| Formula | Case | Functional | Remark | Result |
|---|---|---|---|---|
| reaction Co(iPr-dad)2* → Co(CH3CH(CH3)NCHCNCH(CH3)CH3)(iPr-dad)* + H* on Si-terminated CoSi2(111) precovered with 16.1 Si per nm² | 1.49 nm² cell, iPr-dad: 1,4-diisopropyl-1,4-diazabutadiene | rev-vdW-DF2 | this method missed its lab check on clean surfaces' barriers; the barrier may be too high, as the path starts above the reactants' lowest state | activation barrier from the adsorbed reactant 1.02 eV; energy of the transition state relative to the gas-phase reactant -0.58 eV |
| reaction Ir(cyclo[CCH2CH2CHCHCH2CH2CH])(EtCp)* → Ir(EtCp)* + cyclo[CCH2CH2CHCHCH2CH2CH]* on Ir(100) | - | optB88-vdW//rev-vdW-DF2 | the same calculation in rev-vdW-DF2 missed its lab check; an adsorbate's ring lies on the surface, and has nearly left its metal; the saddle has no imaginary mode on a rigid slab; the barrier may be too low, as DFT didn't follow the whole path | activation barrier from the adsorbed reactant 1.00 eV |